Compound & Space group & Functional & Result \\
\hline
BaCuScSe3 & Cmcm & r²SCAN+rVV10 & average volume per atom 23.7 Å³ per atom \\
intermetallic Cs$_{3}$CdTl$_{5}$ & Cmcm & r²SCAN+rVV10 & average volume per atom 40.4 Å³ per atom \\
LiCaCo(OH)$_{6}$ & P-31c & r²SCAN+rVV10 & net magnetic moment μ 0.00 Bohr magnetons per atom \\
NaYZrS4 & Imma & HSE06 & calculated smallest valence-to-conduction band separation at the same k-point 2.14 eV \\